LiAg₃Br₄(010) slab (space group C2/m), 4.1 Å film by PET-MAD-S 1.6 (machine-learned potential) => surface energy 0.25 J/m2
Ta₂O₅(010) slab (space group Cmmm), 19.5 Å film by GGA-PBE (remark: doubtful: it includes the strain energy of another functional's geometry) => surface energy 0.61 J/m2
β-Ge₃N₄(0001) slab, 7.8 Å film by PBE+D3 (remark: doubtful: it includes the strain energy of another functional's geometry) => surface energy 2.10 J/m2
TiNiSi₄(112̄0) slab (space group R3̄m), 7.3 Å film by GGA-PBE (remark: doubtful: it includes the strain energy of another functional's geometry) => surface energy 1.41 J/m2
AlN (space group F-43m), (110) surface, 15.5 Å film by GGA-PBEsol => surface energy 2.42 J/m2
SrSnP(100) slab (space group P4/nmm), 4.3 Å film by DFT-LDA (remark: doubtful: it includes the strain energy of another functional's geometry) => surface energy 0.85 J/m2
TaMn₂Al(110) slab (space group Fm3̄m), 4.2 Å film by SevenNet-l3i5 (machine-learned potential) => surface energy 2.10 J/m2
ordered YSc₀.₅Ga₀.₅N₂(112̄0) slab (space group R3m), 6.6 Å film by r²SCAN => surface energy 1.85 J/m2
zinc-blende HfC(110) slab, 8.9 Å film by GGA-PBE => surface energy 1.96 J/m2 [measured: HfC (phase not stated): mean surface energy = 2.13 J/m² (1723 K, multiphase equilibrium)]
LaMnSi2 (space group Cmcm), (001) surface, 6.0 Å film by GGA-PBE => surface energy 1.32 J/m2
NiAgCu₂(010) slab (space group P2₁/m), 7.9 Å film by BLYP (remark: doubtful: it includes the strain energy of another functional's geometry) => surface energy 0.63 J/m2
CoNiSi₂(110) slab (space group Pmm2), 6.6 Å film by GGA-PBE => surface energy 1.25 J/m2
TiGeSi(010) slab (space group Fdd2), 10.7 Å film by WC (remark: doubtful: it includes the strain energy of another functional's geometry) => surface energy 1.88 J/m2
HInO2 (space group Pmn21), (100) surface, 16.7 Å film by GGA-PBE => surface energy 1.10 J/m2
Zr₃WRu₂Si₃(010) slab (space group Amm2), 11.9 Å film by PET-OMat-S (machine-learned potential) => surface energy 2.26 J/m2
α-CdSO₄(100) slab (space group Pmn2₁), 6.5 Å film by SevenNet-l3i5 (machine-learned potential) => surface energy 0.31 J/m2